First-principles data

orthorhombic Zn2Mg3O5 (Immm), (010) surface plane, 4.3 Å thick by PBE -> mean distance to the nearest neighbour 2.125 Å, distance between the film's outermost nuclei 2.256 Å, shortest distance between two atoms 2.109 Å
FeSi-type chromium monosilicide, (001) surface plane, 4.5 Å thick by PBEsol (remark: doubtful) -> mean distance to the nearest neighbour 2.241 Å, distance between the film's outermost nuclei 2.731 Å, shortest distance between two atoms 2.150 Å
orthorhombic PtTiSiGe (Pmc21), (010) surface plane, 6.5 Å thick by PBE -> mean distance to the nearest neighbour 2.485 Å, distance between the film's outermost nuclei 4.886 Å, shortest distance between two atoms 2.358 Å
orthorhombic NiZrGe2 (Pmn21), (100) surface plane, 5.9 Å thick by PBEsol -> mean distance to the nearest neighbour 2.500 Å, distance between the film's outermost nuclei 4.319 Å, shortest distance between two atoms 2.321 Å
monoclinic MoWSi4 (C2/m), (100) surface plane, 7.8 Å thick by PBEsol -> mean distance to the nearest neighbour 2.538 Å, distance between the film's outermost nuclei 6.323 Å, shortest distance between two atoms 2.528 Å
trigonal AlIn3P4 (P3m1), (11-20) surface plane, 6.1 Å thick by PBEsol -> mean distance to the nearest neighbour 2.453 Å, distance between the film's outermost nuclei 4.607 Å, shortest distance between two atoms 2.312 Å
Lu2Se3 (Immm), (010) surface, 11.0 Å film by r2SCAN -> mean distance to the nearest neighbour 2.724 Å, distance between the film's outermost nuclei 8.998 Å, shortest distance between two atoms 2.666 Å
monoclinic Sb4Se3Te3 (C2/m), (010) surface plane, 4.2 Å thick by PBE -> mean distance to the nearest neighbour 2.666 Å, distance between the film's outermost nuclei 4.064 Å, shortest distance between two atoms 2.569 Å
monoclinic TaHf3SSe7 (Cm), two-dimensional crystal, 2 ML by PBE+D3(BJ) -> mean distance to the nearest neighbour 2.585 Å, height between the outermost atoms 9.330 Å, mean spacing of the layers 6.072 Å
hexagonal PdCo (P-6m2), (11-20) surface plane, 5.3 Å thick by PBEsol -> mean distance to the nearest neighbour 2.397 Å, distance between the film's outermost nuclei 4.120 Å, shortest distance between two atoms 2.291 Å
orthorhombic Mo2WSi6 (C222), (001) surface plane, 19.9 Å thick by PBE -> mean distance to the nearest neighbour 2.535 Å, distance between the film's outermost nuclei 17.76 Å, shortest distance between two atoms 2.440 Å
tetragonal Ni2CeSiGe (I4mm), (100) surface plane, 4.1 Å thick by PBE -> mean distance to the nearest neighbour 2.371 Å, distance between the film's outermost nuclei 3.084 Å, shortest distance between two atoms 2.288 Å
tetragonal tungsten disilicide, (001) surface plane, 7.8 Å thick by PBEsol -> mean distance to the nearest neighbour 2.547 Å, distance between the film's outermost nuclei 6.355 Å, shortest distance between two atoms 2.545 Å
2H-SnS2 (P-3m1), sheet, 2 layers by PBE+D3(BJ) -> mean distance to the nearest neighbour 2.580 Å, height between the outermost atoms 8.793 Å, mean spacing of the layers 5.830 Å
WMoN2 (P-3m1), (10-10) surface, 9.8 Å film by PBEsol -> mean distance to the nearest neighbour 2.109 Å, distance between the film's outermost nuclei 8.611 Å, shortest distance between two atoms 2.082 Å
monoclinic Zr2S2SeTe (Pm), two-dimensional crystal, 2 ML by PBE+D3(BJ) -> mean distance to the nearest neighbour 2.629 Å, height between the outermost atoms 9.479 Å, mean spacing of the layers 6.144 Å
AuZn (P63/mmc), (10-10) surface, 6.8 Å film by PBEsol -> mean distance to the nearest neighbour 2.540 Å, distance between the film's outermost nuclei 4.925 Å, shortest distance between two atoms 2.523 Å
hexagonal niobium carbide (P63/mmc), (0001) surface plane, 6.7 Å thick by PBE -> mean distance to the nearest neighbour 2.120 Å, distance between the film's outermost nuclei 4.568 Å, shortest distance between two atoms 2.091 Å
LiAg, (001) film, about 9 Å thick, with Cd for the outermost Ag by PBE -> mean distance to the nearest neighbour 2.785 Å, height between the outermost atoms 7.943 Å, distance from a replaced site to the nearest atom of the rest of the film 2.847 Å
tetragonal Al2GaNP2 (I-4m2), (100) surface plane, 3.7 Å thick by PBE -> mean distance to the nearest neighbour 2.076 Å, distance between the film's outermost nuclei 4.077 Å, shortest distance between two atoms 1.817 Å
NiGe, (001) film, about 12 Å thick, with Al for the outermost Ge by PBEsol -> mean distance to the nearest neighbour 2.320 Å, height between the outermost atoms 9.918 Å, distance from a replaced site to the nearest atom of the rest of the film 2.309 Å
monoclinic WHfN2O2 (Pc), (010) surface plane, 10.1 Å thick by PBEsol -> mean distance to the nearest neighbour 1.921 Å, distance between the film's outermost nuclei 9.689 Å, shortest distance between two atoms 1.767 Å
monoclinic Ga2In3As5 (Cm), (010) surface plane, 4.2 Å thick by PBE -> mean distance to the nearest neighbour 2.501 Å, distance between the film's outermost nuclei 2.758 Å, shortest distance between two atoms 2.432 Å
tellurium-I, (10-11) surface plane, 14.8 Å thick by PBEsol -> mean distance to the nearest neighbour 2.808 Å, distance between the film's outermost nuclei 15.31 Å, shortest distance between two atoms 2.645 Å